## freestanding (1̄11)-oriented monoclinic HfO₂ (P21/c) thin film with a thickness of 5 cation layers, 4 HF(ads) per side per cell, cell area 44 Å²
r2SCAN+rVV10 results
remark: not checked against measurements
avg. bond length (cation layer no. 1 from the surface, top/bottom avg.): 2.124 Å
avg. bond length (cation layer no. 2 from the surface, top/bottom avg.): 2.123 Å
avg. bond length (cation layer no. 3 from the surface, top/bottom avg.): 2.125 Å

## isolated slab with 5 metal-atom layers built from bulk P42/nmc ZrO₂ in the (100) orientation, orientation given in the axes of a 3.6 × 3.6 × 5.2 Å cell, both faces clean
r2SCAN+rVV10 results
remark: not checked against measurements
avg. bond length (cation layer no. 1 from the surface, top/bottom avg.): 2.124 Å
avg. bond length (cation layer no. 2 from the surface, top/bottom avg.): 2.176 Å
avg. bond length (cation layer no. 3 from the surface, top/bottom avg.): 2.126 Å

## a free-standing (100) film of 6 cation layers cut from polar orthorhombic (Pca21) Hf0.5Zr0.5O2, polar axis c, Hf and Zr in alternate planes, 2×1 cell, bare
r2SCAN+rVV10 results
remark: not checked against measurements
average nearest-neighbour bond length in cation plane 1 starting from the polarisation's positive face: 2.052 Å
average nearest-neighbour bond length in cation plane 2 starting from the polarisation's positive face: 2.113 Å
average nearest-neighbour bond length in cation plane 3 starting from the polarisation's positive face: 2.128 Å
average nearest-neighbour bond length in cation plane 4 starting from the polarisation's positive face: 2.130 Å
average nearest-neighbour bond length in cation plane 5 starting from the polarisation's positive face: 2.121 Å
average nearest-neighbour bond length in cation plane 6 starting from the polarisation's positive face: 2.034 Å